Computed values

V_N near the a-Al2O3/a-Si3N4 interface, 1.2 Å from interface 2 in a-Si3N4, coordinated by 3 Si | TASK (remark: one site in one model; the defect moves or rebonds away from this site; the same calculation in HSE06 missed its lab check) | thermodynamic charge-state transition energy (+1/-1) measured from the valence band top of amorphous Si3N4 1.95 eV
near-interface Sb_Si in the SiO2/Si3N4 system, at a depth of 1.3 Å in amorphous SiO2 from interface 2, with 1 N and 3 O nearest neighbors | TASK (remark: one site in one model; one charge is only metastable; the same calculation in HSE06 missed its lab check) | thermodynamic charge-state transition energy (+1/0) measured from the valence band top of amorphous Si3N4 -0.37 eV
near-interface H interstitial in Si3N4/Si(111), 0.8 Å inside a-Si3N4 from interface 2, coordinated by 1 N (q = +1) or 1 Si (q = -1) | HSE (remark: one site in one model; the H stays a proton, with its electrons on the stack's own atoms; this method missed its lab check) | thermodynamic charge-state transition energy (0/-1) measured from the valence band top of amorphous Si3N4 2.16 eV | trap depth below the conduction band of amorphous Si3N4, 0/-1 transition 2.28 eV